Calculated properties

Compound; Space group; Case; Method; Remark; Result
SnTiSc2N; P4/mmm; substitutional Fe impurity at the Sn site, Fe doping level: 25%; WC; -; mean density of states in a window of roughly ±0.4 eV centred on E_F 0.666 states/eV per atom
PbFe2SnO6; Pmn21; -; GGA-PBEsol; not the ground state; cell volume per atom 11 Å³ per atom
Bi2Ni; Pa-3; substitutional As impurity at the Bi site, sublattice concentration 1/16; MACE-MPA-0 (machine-learned potential); -; ΔE_sub -0.2 eV
CdCu2SiS4; Pmn2_1; substitutional Ge impurity at the Cd site, sublattice concentration 1/4; HSE; doubtful: it includes the strain energy of another functional's geometry; ΔE_sub 1.8 eV
FeAsSe; P21/c; (010) surface, 5.8 Å film; GGA-PBEsol; -; ionization potential 4.8 eV
Ni3Pt2Co2; C2/m; -; EAM (force field); -; compression modulus 203 GPa
orthorhombic BeSiN2(010) surface; Pna2_1; slab thickness = 8.6 Å; r²SCAN; -; surface energy γ 2.6 J/m²
InGaSSe; P2/m; -; GGA-PBEsol; -; "lattice parameter a 4.736 Å; b lattice parameter 3.848 Å; lattice constant c 10.29 Å"
Cr5Mo4(110) surface; I4/mmm; slab thickness = 18.9 Å; r²SCAN; -; mean density of states in a window of roughly ±0.2 eV centred on E_F 0.781 states/eV per atom
double perovskite La2MgGeO6; -; substitutional Mo impurity at the Mg site, sublattice concentration 1/4; r²SCAN; -; "net spin magnetization integrated over the cell 2 μB; maximum local spin moment 1.259 μB"
Sc2SbTe(11-20) surface; R3m; slab thickness = 8.1 Å; HSE; -; vacuum work function 3.7 eV
Cu2PdPt; -; (110) surface slab, ~8 Å thick; HSEsol; -; calculated band gap 0.0 eV
Sn2Ag3Au4; C2/m; -; MS1; doubtful: it includes the strain energy of another functional's geometry; ΔE_f -0.1 eV per atom
AgSrSi; P6_3/mmc; substitutional As impurity at the Si site, sublattice concentration 1/8; r²SCAN; -; mean density of states in a window of roughly ±0.4 eV centred on E_F 0.638 states/eV per atom
CoNiCu4; Cm; (010) surface, 6.1 Å film; HSE; -; calculated band gap 0.0 eV
KRb5Au2Br4; C2/m; -; GGA-PBEsol; -; "Hill-averaged shear modulus G_H 6.38 GPa; Young's modulus (Voigt–Reuss–Hill average) 16.47 GPa; highest Gamma-point phonon wavenumber of the calculated cell 105.1 1/cm; ΔH_mix relative to Rb3AuBr2 (Immm) and K3AuBr2 (Immm) 1.638 meV per atom; Poisson's ratio from the Hill-averaged bulk and shear moduli 0.290; longitudinal sound velocity v_l (polycrystalline) 2.285 km/s"
RhIr(110) surface; Pmmn; slab thickness = 8.8 Å; HSE; -; vacuum work function 5.3 eV
ZnMg2Te3(010) surface; Cc; slab thickness = 20.1 Å; rev-vdW-DF2; -; electron affinity χ 3.8 eV
ordered Cd0.5Zn0.5S0.5Se0.5; P-4m2; substitutional Te impurity at the S site, sublattice concentration 1/8; HSE; doubtful: it includes the strain energy of another functional's geometry; ΔE_sub 0.7 eV
Mg2Cr2O7; -; (110) film, about 15 Å thick (on the ordered crystal's own axes); PBEsol+DMFT; -; "largest screened d-shell local moment in the paramagnetic phase 1.799 μB; highest instantaneous on-site magnetic moment of the d electrons 2.256 μB"
RhIr2Fe(100) surface; I-4m2; slab thickness = 5.6 Å; BEEF-vdW; -; vacuum work function 5.3 eV
ordered Hf0.5Zr0.5SSe; P3m1; -; HISS; -; "calculated widest band gap in the vicinity of the Fermi level 1.663 eV; calculated energy separation between the highest filled and lowest empty states 1.663 eV"
ZrBi2AgLiO4Se2; I-4m2; -; r²SCAN; -; ΔH_mix relative to Li2Bi2ZrO4Se2 (I4/mmm) and Ag2Bi2ZrO4Se2 (I4/mmm) 4.482 meV per atom
ordered Ga0.75Al0.25N; Fmm2; neutral Al-on-Ga antisite defect (site 1 of 3), 32-atom supercell, elemental reference states; r²SCAN; -; energy of formation -1.9 eV